With DFT (PBEsol), we obtain for Mo3CrN4 (P2/m) (+3% biaxial strain in the (001) plane) (remark: doubtful) a lattice constant a of 4.989 Å, a lattice constant b of 2.888 Å, a lattice constant c of 5.426 Å, a density of 8.410 g/cm³, a mean distance to the nearest neighbour of 2.120 Å and a shortest distance from Mo to its first shell of neighbours of 2.131 Å.

With r2SCAN meta-GGA, we obtain for Mo4N3 (I4/mmm, tetragonal) a density of states within about 0.2 eV of the Fermi level of 0.884 states/eV per atom.